Calculated properties

formula	system	method	remark	enthalpy change from the free reactants at 298 K [kJ/mol]
product complex of the gas-phase silylation Ti(N(CH3)2)4 + SiH4 → Ti(N(CH3)2)3(SiH3) + HN(CH3)2	singlet state	r²SCAN-D4//ωB97X-D3(BJ)	not checked against measurements	45.1
reactant-side complex (gas-phase ligand exchange, RhCl(CO)2 + SiH2I2 → RhI(CO)2 + SiH2ClI)	singlet state	r²SCAN-D4//ωB97X-D3(BJ)	not checked against measurements	-84.0
reactant-side complex (gas-phase ligand exchange, MoBr4 + Si2H6 → MoHBr3 + SiH3SiH2Br)	spin multiplicity 3	PBE0-D3(BJ)//ωB97X-D3(BJ)	not checked against measurements	-15.3
reactant complex (RC) for the abstraction RuCl2(CO)3(g) + H(g) → RuCl(CO)3(g) + HCl(g)	S = 1/2	r²SCAN-D4//ωB97X-D3(BJ)	not checked against measurements	-121.0
reactant complex of the gas-phase oxidative addition Ru(tmm)(CO)2 + SiH2Cl2 → Ru(SiH2Cl)(tmm)Cl(CO)2	singlet; tmm: trimethylenemethane	PW6B95-D3(BJ)//ωB97X-D3(BJ)	not checked against measurements	-120.6
the reactant complex of the gas-phase ligand exchange VOCl3 + Al(CH3)3 → VO(CH3)Cl2 + Al(CH3)2Cl	singlet	PBE0-D3(BJ)//ωB97X-D3(BJ)	not checked against measurements	-39.8
reactant complex for gas-phase oxidative addition of SiH2Cl2 to Ru(CH2CHCHCH2)(CO)2 to give RuH(CH2CHCHCH2)(SiHCl2)(CO)2	singlet state	r²SCAN-D4//ωB97X-D3(BJ)	not checked against measurements	-51.8
intermediate of the gas-phase ligand exchange Cu(Me-amd) + AlH3 → CuH + AlH2(Me-amd)	singlet, with both the old and the new bonds; Me-amd: N,N'-dimethylacetamidinate	ωB97M-V//ωB97X-D3(BJ)	not checked against measurements	-283.4
product complex for the gas-phase ligand-exchange reaction Nb(CH3O)5 + SiH2Cl2 → Nb(CH3O)4Cl + SiH2ClOCH3	singlet state	ωB97M-V//ωB97X-D3(BJ)	not checked against measurements	-122.6
the reactant complex of the gas-phase abstraction RhCl(PF3)2 + SiCl3 → Rh(PF3)2 + SiCl4	doublet	PW6B95-D3(BJ)//ωB97X-D3(BJ)	not checked against measurements	-185.5
reactant complex of the gas-phase reaction Hf(CH3O)(MeCp)2(CH3) + SiH3OH → Hf(OSiH3)(MeCp)2(CH3) + CH3OH	singlet; second reactant: a molecular model of a lone silanol, in its smallest model; surface modeled: silica	PW6B95-D3(BJ)//ωB97X-D3(BJ)	not checked against measurements	-35.4
product complex for the gas-phase ligand-exchange reaction MoCl5 + SiH(CH3)3 → MoHCl4 + SiCl(CH3)3	S = 1/2	r²SCAN-D4//ωB97X-D3(BJ)	not checked against measurements	-68.6
an intermediate of the gas-phase ligand exchange TaCl5 + AlI3 → TaCl4I + AlClI2	singlet, with both the old and the new bonds	r²SCAN-D4//ωB97X-D3(BJ)	not checked against measurements	-73.2
reactant complex for gas-phase oxidative addition of HCl to Ru(CH2CHCHCH2)(CO)2 to give RuH(CH2CHCHCH2)Cl(CO)2	singlet state	PW6B95-D3(BJ)//ωB97X-D3(BJ)	not checked against measurements	-35.3
the reactant complex of the gas-phase ligand exchange InF3 + SiH3N(CH3)2 → In(N(CH3)2)F2 + SiH3F	singlet	r²SCAN-D4//ωB97X-D3(BJ)	not checked against measurements	-138.3
reactant complex of the gas-phase ligand exchange MoOF4 + SiH3N(CH3)2 → MoO(N(CH3)2)F3 + SiH3F	singlet state	PW6B95-D3(BJ)//ωB97X-D3(BJ)	not checked against measurements	-80.5
reactant-side complex (gas-phase ligand exchange, MoO2Br2 + Al(C2H5)3 → MoO2(C2H5)Br + Al(C2H5)2Br)	singlet state	PW6B95-D3(BJ)//ωB97X-D3(BJ)	not checked against measurements	-61.4
prereaction complex for gas-phase formation of Rh(CH2CHCH2)2(HCOO) and CH3CHCH2 from Rh(CH2CHCH2)3 and HCOOH by protonolysis	singlet state	r²SCAN-D4//ωB97X-D3(BJ)	not checked against measurements	-31.3
the reactant complex of the gas-phase reaction HN(CH3)2 + cyclo[NHSiH2NHSiH2] → CH3N(CH3)SiH2NHSiH2NH2	singlet; second reactant: a molecular model of a silazane ring of two Si; surface modeled: silicon nitride	PW6B95-D3(BJ)//ωB97X-D3(BJ)	not checked against measurements; a structure keeps a stray imaginary mode	-30.1
the product complex of the gas-phase ligand exchange SnCl2 + Si2H6 → SnHCl + SiH3SiH2Cl	singlet	r²SCAN-D4//ωB97X-D3(BJ)	not checked against measurements	31.5
prereaction complex for gas-phase formation of W(NH2NH)Cl4 and HCl from WCl5 and N2H4 by protonolysis	S = 1/2	PBE0-D3(BJ)//ωB97X-D3(BJ)	not checked against measurements; strong spin-orbit coupling is left out	-126.9
prereaction complex for gas-phase formation of Hf(HCOO)Cl3 and HCl from HfCl4 and HCOOH by protonolysis	singlet state	r²SCAN-D4//ωB97X-D3(BJ)	not checked against measurements	-76.8
reactant complex of the gas-phase abstraction Ru(EtCp)2 + OH → Ru(cyclo[C(CHCH3)CHCHCHCH])(EtCp) + H2O	S = 1/2	PW6B95-D3(BJ)//ωB97X-D3(BJ)	not checked against measurements	-22.0
prereaction complex for gas-phase formation of SiCl3N(CH3)2 and H2 from SiHCl3 and HN(CH3)2 by protonolysis	singlet state	ωB97M-V//ωB97X-D3(BJ)	not checked against measurements	-30.3
an intermediate of the gas-phase ligand exchange Rh(cod)Cp + AlCl3 → Rh(cod)Cl + AlCpCl2	singlet, with both the old and the new bonds; cod: 1,5-cyclooctadiene	r²SCAN-D4//ωB97X-D3(BJ)	not checked against measurements	-46.5
post-reactive complex for Ir(CH2CHCH2)(CO)3 + SiH4 → Ir(SiH3)(CO)3 + CH3CHCH2 (silylation, gas phase)	singlet state	r²SCAN-D4//ωB97X-D3(BJ)	not checked against measurements	-101.7
intermediate of the gas-phase oxidative addition Ir(acac)(CO) + CH4 → IrH(acac)(CH3)(CO)	singlet, with both the old and the new bonds; acac: acetylacetonate	PW6B95-D3(BJ)//ωB97X-D3(BJ)	not checked against measurements	-77.0
product complex of the gas-phase reaction Ru(EtCp)2 + Si(NH2)4 → Ru(NHSi(NH2)3)(EtCp) + EtCpH	singlet; second reactant: a molecular model of an amino group; surface modeled: silicon nitride; EtCpH: 1-ethylcyclopentadiene	PBE0-D3(BJ)//ωB97X-D3(BJ)	not checked against measurements	150.5
the reactant complex of the gas-phase ligand exchange Ir(Me-amd)(CO)2 + BH3 → IrH(CO)2 + BH2N(C(CH3)(NCH3))(CH3)	singlet; Me-amd: N,N'-dimethylacetamidinate	r²SCAN-D4//ωB97X-D3(BJ)	not checked against measurements	-107.8
reactant complex of the gas-phase abstraction Pt(MeCp)(CH3)3 + CH3 → Pt(cyclo[C(CH2)CHCHCHCH])(CH3)3 + CH4	S = 1/2	PW6B95-D3(BJ)//ωB97X-D3(BJ)	not checked against measurements	-4.7
the reactant complex of the gas-phase oxidative addition Ir(acac)(CO) + SiH2Cl2 → IrH(SiHCl2)(acac)(CO)	singlet; acac: acetylacetonate	r²SCAN-D4//ωB97X-D3(BJ)	not checked against measurements	-98.1
the reactant complex of the gas-phase reaction HfCpCl3 + SiH3NHSiH3 → Hf(N(SiH3)2)CpCl2 + HCl	singlet; second reactant: a molecular model of an imide bridge; surface modeled: silicon nitride	r²SCAN-D4//ωB97X-D3(BJ)	not checked against measurements	-23.0